At the PET-OMAD-S (machine-learned potential) level, ordered Hg0.4Zn0.6Se0.4Te0.6 [R3m] (remark: without LO-TO splitting) shows a highest Γ-point phonon frequency of 222 1/cm.